Crystal; Symmetry; Case; Theory; Calculated E_g [eV]; measured
La2Hf2O5Se2; I4/mmm; -1.5% biaxial strain in the (001) plane; DFT-HSE06; 2.7; -
CaB2O4; Cccm; -; DFT-r2SCAN; 6.1; -
NiPt₂Fe; P2/m; -; r2SCAN+SOC; 0.0; -
ZnS; P3m1; biaxially strained by -1% in the (101̄0) plane; DFT-HSE06; 3.4; unstrained ZnS (zinc blende, F-43m): band gap 3.68 eV (direct, bulk)
Ag₄Sc₄Te₇Se; R3m; cell parameters taken from Sc₄In₄Te₇Se; DFT-HSE06; 1.0; -
Zr3NbAl2C2; P-3m1; P-3m1 order with 0% unlike pairs; TPSS; 0.0; -
Ni2Ge3Si; Aem2; at 1.5 GPa; DFT (LDA); 0.0; -
ZnMg₅Se₃Te₃; P3m1; -; TPSSh; 2.5; -